First-principles data

Task: estimate the HSE06 hybrid DFT result for NaBrF4 [I-4].
Answer: theoretical band gap 5.09 eV

Task: estimate the r2SCAN+rVV10 result for the (11-20) face of KNbTe2 [R3m].
Answer: surface energy 0.48 J/m2

Task: estimate the HSE06 hybrid DFT result for CdInCl3 [Pnma].
Answer: theoretical least direct gap 3.08 eV and theoretical band gap with spin-orbit coupling 2.90 eV

Task: estimate the r2SCAN+U+rVV10 result for the (100) face of CuTcO4 [Pna2_1] (remark: perhaps lowered by a distortion).
Answer: surface energy 0.34 J/m2

Task: estimate the DFT (PBEsol) result for AcAl2 [P6/mmm].
Answer: shear modulus 45 GPa and Young's modulus 108 GPa

Task: estimate the r2SCAN meta-GGA result for SrO [P-3m1].
Answer: shear modulus 54 GPa and Young's modulus 135 GPa
In experiments on SrO (Fm-3m), the Young's modulus is 142.3 GPa (300 K, Hill average of single-crystal elastic constants). In experiments on SrO (rocksalt, Fm-3m), the shear modulus is 59 GPa.

Task: estimate the r2SCAN+U result for Sr2TaMoO6 [I4/m].
Answer: volume 13.1 Å³/atom

Q: What does the study of adsorption in HSE06 (starting from r2SCAN's structures) give for the (210) face of MgGa2SiP4 [Pmn2_1]?
A: The adsorption energy of H by HSE06 is 0.01 eV.

Task: estimate the G0W0@r2SCAN (with r2SCAN's spin-orbit coupling added) result for CsRbSn2I6 [Pmc21].
Answer: theoretical least direct gap by G0W0 with spin-orbit coupling 1.58 eV and theoretical excess of the least direct gap over the band gap by G0W0 with spin-orbit coupling 0.00 eV

Q: What does HSE06 hybrid DFT give for indium β-alumina (InAl11O17)?
A: The theoretical least direct gap is 4.80 eV and the theoretical band gap with spin-orbit coupling is 4.72 eV.

Task: estimate the DFT (PBEsol) result for Ag15ZnSiP15N32 [I-4].
Answer: bulk modulus 198 GPa

Task: estimate the r2SCAN+rVV10 result for Ir2Si3Te3 [R-3].
Answer: shear modulus 78 GPa and Young's modulus 192 GPa